First-principles data

[r²SCAN+rVV10] RhTe2/single-layer GaS: W_ad (unrelaxed) = 0.245 J m-2, out-of-plane spacing between the 2D layer and the electrode = 3.49 angstrom, WF of the contact = 5.19 eV, change in E_vac after adding the 2D layer = -0.301 eV